DFT results

| Compound | Case | Method | Remark | Result |
|---|---|---|---|---|
| aqueous-phase reaction of H3PO4 with SiH2(NH2)–NHSiH3 (hydrogen-rich nitride or polysilazane cluster model) that breaks the Si–N bond | plus 3 explicit H2O, etchant conc. 1 M, proceeding associatively | ωB97M-V/SMD//B3LYP-D4 | this method missed its lab check; no saddle was found, so a constrained structure stands in for it | ΔG(separated reactants → Si-N cleavage TS3) at 25 °C -7.9 kJ mol⁻¹ |
| aqueous cleavage of the Si-O bond of Si(OH)2-O in the ring Si(OH)2O(SiH2O)3 (a cluster model of SiO2) by H3PO4 | plus 3 explicit H2O, etchant conc. 1 M, proceeding associatively | LC-ωPBE-D3(BJ)/SMD//B3LYP-D4 | this method missed its lab check; in ωB97M-V/SMD it lies below a neighboring minimum, so is no barrier from that side | ΔG(separated reactants → Si-O cleavage TS3) at 25 °C 60.5 kJ mol⁻¹ |
| the aqueous cleavage of the Si-O bond of Si(OSiH3)F2-OSiH3 (a cluster model of SiO2) by water (helped by NH4⁺) | 3 further explicit waters, etchant at 1 mol/L, associative path | ωB97M-V/SMD//B3LYP-D4 | this method missed its lab check; in ωB97M-V/SMD it lies below a neighboring minimum, so is no barrier from that side | TS3 free energy referenced to the free reactants (H transfer, 25 °C) 50.2 kJ mol⁻¹ |
| aqueous Si–N hydrolysis (cluster: Si(NH2)3-NHSi(CH3)3, model for: SiCN, reagent: H2O, assisting species: H3PO4) | plus 3 explicit H2O, etchant conc. 1 M, proceeding associatively | PBE0-D3(BJ)/SMD//B3LYP-D4 | this method missed its lab check; in ωB97M-V/SMD it lies below a neighboring minimum, so is no barrier from that side | TS3 free energy referenced to the free reactants (H transfer, 25 °C) -68.3 kJ mol⁻¹ |
| aqueous-phase Si–H scission by OH⁻ in the SiH(SiH3)2-H cluster model of Si | plus 3 explicit H2O, etchant conc. 1 M, proceeding associatively | ωB97M-V/C-PCM//B3LYP-D4 | this method missed its lab check; in ωB97M-V/SMD it lies below a neighboring minimum, so is no barrier from that side | TS3 free energy referenced to the free reactants (H transfer, 25 °C) 55.7 kJ mol⁻¹ |
| reaction of the F⁻ anion with Sn(OH)3–OSn(OH)3 (model compound for SnO2) that cleaves the Sn–O linkage in water | extra explicit waters: 6, etchant: 1 M, path: new group binds to the metal first | r2SCAN-D4/SMD//B3LYP-D4 | this method missed its lab check; no saddle was found, so a constrained structure stands in for it; includes the metal's uptake of water; the metal may hold too few waters; forms with a further bridge, which can be much lower, were left out | ΔG(separated reactants → Sn-O cleavage TS3) at 25 °C -71.2 kJ mol⁻¹ |
| the aqueous cleavage of the Si-Si bond of Si(AsH2)(SiH3)(OH)-SiH3 (a cluster model of silicon with arsenic) by HF2⁻ | 3 further explicit waters, etchant at 1 mol/L, associative path | PBE0-D3(BJ)/SMD//B3LYP-D4 | this method missed its lab check; in ωB97M-V/SMD it lies below a neighboring minimum, so is no barrier from that side | Gibbs free energy of TS3 (3 H transfers) relative to the separated reactants at 25 °C 59.8 kJ mol⁻¹ |
| aqueous Si–N bond cleavage in Si(NHSiH3)3-NH2 (Si3N4 cluster model) by H2O with the assistance of NH3 | plus 3 explicit H2O, etchant conc. 1 M, proceeding associatively | PBE0-D3(BJ)/SMD//B3LYP-D4 | this method missed its lab check; in ωB97M-V/SMD it lies below a neighboring minimum, so is no barrier from that side | ΔG(separated reactants → Si-N cleavage TS3) at 25 °C 11.4 kJ mol⁻¹ |
| attack of NH3(aq) that breaks the Si–N bond of Si(NH2)2(OH)-NHSiH3 (a cluster representing silicon nitride) | plus 3 explicit H2O, etchant conc. 1 M, proceeding associatively | ωB97M-V/SMD//B3LYP-D4 | this method missed its lab check; in ωB97M-V/SMD it lies below a neighboring minimum, so is no barrier from that side | TS3 free energy referenced to the free reactants (H transfer, 25 °C) 85.3 kJ mol⁻¹ |
| reaction of HF with SiF3–OSiF3 (model compound for SiO2) that cleaves the Si–O linkage in aqueous solution | plus 3 explicit H2O, etchant conc. 1 M, proceeding associatively | PBE0-D3(BJ)/SMD//B3LYP-D4 | this method missed its lab check; no saddle was found, so a constrained structure stands in for it | relative Gibbs energy of TS3 (Si-O scission and H transfer, 25 °C, separated reactants = 0) 10.1 kJ mol⁻¹ |
| Ge–O bond cleavage in Ge(OH)3-OGeH3 (a cluster model of GeO2) by H2O2 in aqueous solution with the reagent's O–O bond left intact | plus 3 explicit H2O, etchant conc. 1 M, proceeding associatively | PBE0-D3(BJ)/SMD//B3LYP-D4 | this method missed its lab check; in ωB97M-V/SMD it lies below a neighboring minimum, so is no barrier from that side | TS3 free energy referenced to the free reactants (H transfer, 25 °C) 48.6 kJ mol⁻¹ |
| Si-H bond cleavage in SiH(GeH3)2-H (SiGe cluster model) by aqueous OH⁻ | plus 3 explicit H2O, etchant conc. 1 M, proceeding associatively | LC-ωPBE-D3(BJ)/SMD//B3LYP-D4 | this method missed its lab check; in ωB97M-V/SMD it lies below a neighboring minimum, so is no barrier from that side | TS3 free energy referenced to the free reactants (H transfer, 25 °C) 65.2 kJ mol⁻¹ |
| reaction of HF with GaCl2(H2O)–AsH2 (model compound for GaAs) that cleaves the Ga–As linkage in aqueous solution | extra explicit waters: 3, etchant: 1 M, path: new group binds to the metal first | LC-ωPBE-D3(BJ)/SMD//B3LYP-D4 | this method missed its lab check; in ωB97M-V/SMD it lies below a neighboring minimum, so is no barrier from that side; includes the metal's uptake of water; the metal may hold too few waters | ΔG(separated reactants → Ga-As cleavage TS3) at 25 °C 2.7 kJ mol⁻¹ |
| aqueous cleavage of the Sb-O bond of Sb(OH)2-OSb(OH)2 (a cluster model of the native oxide of a III-V compound of Sb) by HCl | 3 extra explicit H2O, [preassociated etchant] = 1 M, associative mechanism | ωB97M-V/C-PCM//B3LYP-D4 | this method missed its lab check; no saddle was found, so a constrained structure stands in for it | ΔG(separated reactants → Sb-O cleavage TS3) at 25 °C 0.2 kJ mol⁻¹ |
| aqueous-phase reaction of HF with SiH2(NH2)–NHSiH3 (hydrogen-rich nitride or polysilazane cluster model) that breaks the Si–N bond | plus 3 explicit H2O, etchant conc. 1 M, proceeding associatively | DLPNO-CCSD(T)/CBS//B3LYP-D4 plus ωB97M-V/SMD solvation | this method missed its lab check; in ωB97M-V/SMD it lies below a neighboring minimum, so is no barrier from that side | ΔG(separated reactants → Si-N cleavage TS3) at 25 °C -42.4 kJ mol⁻¹ |
| aqueous cleavage of the Ge-Si bond of Ge(OSiH3)2(SiH3)-SiH3 (a cluster model of SiGe under its native oxide) by F⁻ | plus 3 explicit H2O, etchant conc. 1 M, proceeding associatively | ωB97M-V/C-PCM//B3LYP-D4 | this method missed its lab check; in ωB97M-V/SMD it lies below a neighboring minimum, so is no barrier from that side | TS3 free energy referenced to the free reactants (H transfer, 25 °C) 113.5 kJ mol⁻¹ |
| Zr–O bond cleavage in ZrF3-OZr(OH)3 (a cluster model of ZrO2) by H2O2 in aqueous solution with the reagent's O–O bond left intact | extra explicit waters: 3, etchant: 1 M, path: new group binds to the metal first | ωB97M-V/C-PCM//B3LYP-D4 | this method missed its lab check; in ωB97M-V/SMD it lies below a neighboring minimum, so is no barrier from that side; includes the metal's uptake of water; the metal may hold too few waters; forms with a further bridge, which can be much lower, were left out | free energy of the third transition state (Zr–O bond forming, hydrogen transfer) with respect to the isolated reactants at 25 °C -131.8 kJ mol⁻¹ |
| Si-N cleavage in SiH3-NHSiH3 (cluster model of H-rich nitride or polysilazane, water as reactant and solvent) | associative pathway in pure water, 3 extra explicit H2O | ωB97M-V/C-PCM//B3LYP-D4 | this method missed its lab check; a structure keeps a stray imaginary mode | Gibbs energy of the third transition state relative to the separated reactants (Si-N breaks and Si-O breaks, 25 °C) 91.8 kJ/mol |
| aqueous cleavage of the Si-Si bond of SiH(OSiH3)2-SiH3 (a cluster model of silicon's native oxide) by HF | plus 3 explicit H2O, etchant conc. 1 M, proceeding associatively | PBE0-D3(BJ)/SMD//B3LYP-D4 | this method missed its lab check; in ωB97M-V/SMD it lies below a neighboring minimum, so is no barrier from that side | Gibbs free energy of TS3 (2 H transfers) relative to the separated reactants at 25 °C 66.5 kJ mol⁻¹ |
| NH4⁺-assisted Si–Ge cleavage by aqueous HF2⁻ in the SiH2(GeH3)-GeH3 model of SiGe | 3 extra explicit H2O, [preassociated etchant] = 1 M, associative mechanism | LC-ωPBE-D3(BJ)/SMD//B3LYP-D4 | this method missed its lab check; no saddle was found, so a constrained structure stands in for it | free energy of the third transition state (Si–F bond forming, hydrogen transfer) with respect to the isolated reactants at 25 °C 107.0 kJ mol⁻¹ |
| the aqueous cleavage of the Si-H bond of Si(GeH3)2(OH)-H (a cluster model of SiGe) by OH⁻ | 3 further explicit waters, etchant at 1 mol/L, associative path | r2SCAN-D4/SMD//B3LYP-D4 | this method missed its lab check; in ωB97M-V/SMD it lies below a neighboring minimum, so is no barrier from that side | TS3 free energy referenced to the free reactants (H transfer, 25 °C) 6.8 kJ mol⁻¹ |
| the aqueous cleavage of the Si-N bond of Si(NH2)3-NHSiH3 (a cluster model of silicon nitride) by OH⁻ | 3 further explicit waters, etchant at 1 mol/L, associative path | ωB97M-V/C-PCM//B3LYP-D4 | this method missed its lab check; in ωB97M-V/SMD it lies below a neighboring minimum, so is no barrier from that side | ΔG(separated reactants → Si-N cleavage TS3) at 25 °C 72.2 kJ mol⁻¹ |
| Si-Si scission by F⁻(aq) (Si model cluster: Si(SiH3)2(OH)-SiH3) | 1 further explicit water, etchant at 1 mol/L, associative path | DLPNO-CCSD(T)/CBS//B3LYP-D4 plus ωB97M-V/SMD solvation | this method missed its lab check; in ωB97M-V/SMD it lies below a neighboring minimum, so is no barrier from that side; with so few waters the separated reactants lie too high, so the etchant seems too reactive | TS3 free energy referenced to the free reactants (H transfer, 25 °C) 13.8 kJ mol⁻¹ |
| the aqueous cleavage of the Si-O bond of Si(OSiH3)F2-OSiH3 (a cluster model of SiO2) by HF | 4 further explicit waters, etchant at 1 mol/L, associative path | r2SCAN-D4/SMD//B3LYP-D4 | this method missed its lab check; in ωB97M-V/SMD it lies below a neighboring minimum, so is no barrier from that side | TS3 free energy referenced to the free reactants (H transfer, 25 °C) 28.8 kJ mol⁻¹ |